Simulation summary

Formula; Symmetry; System; Functional; Remark; Largest local magnetic moment (spin contribution) [μ_B]; experiment
Al4SbPAs2; Pm; neutral As interstitial, 32-atom cell; LAK; -; 0.183; -
PbVO3; P4mm; -; HSE06 hybrid DFT; -; 0.718; -
MnS; R3̄m; -; r2SCAN meta-GGA; -; 4.165; MnS (α, Fm-3m): ordered moment 5 μB (for Mn, low temperature, neutron diffraction)
NbTaV2Se8; P-1; -; HSE06 hybrid DFT; -; 1.958; -
SnGe3Se2Te2; P1; neutral Te vacancy (next to 5 Ge and 1 Sn), 32-atom cell; HSE06 hybrid DFT; -; 0.000; -
Mg2CoO4; Fd-3m; -; WC; -; 3.045; -
VNbO₄ (100); Imm2; 8.0 Å thin film; DFT (PBE); -; 1.699; -
ramsdellite MnO₂ (100); Pnma; 4.5 Å thin film; PBE+U; not the ground state; 3.186; -